DFT results

## cubic aluminum phosphide, Na_Al defect, defect charge -2, carrier-phonon scattering not included
HSE06 (partly with r²SCAN force constants) + T-matrix and Boltzmann transport results
remark: the same calculation in r2SCAN missed its lab check on dopants that give free carriers; the defect's scattering is probably a little low
threshold defect concentration (lowering the lattice thermal conductivity at 300 K by 10%): 3.8e+18 cm⁻³
threshold defect concentration (lowering the lattice thermal conductivity at 300 K by 50%): 6.8e+19 cm⁻³

## zinc-blende boron phosphide, Cu_i defect, defect charge +1, carrier-phonon scattering not included
HSE06 (partly with r²SCAN force constants) + T-matrix and Boltzmann transport results
remark: the same calculation in r2SCAN missed its lab check on dopants that give free carriers
threshold defect concentration (lowering the lattice thermal conductivity at 300 K by 10%): 1.6e+18 cm⁻³
threshold defect concentration (lowering the lattice thermal conductivity at 300 K by 50%): 4.5e+19 cm⁻³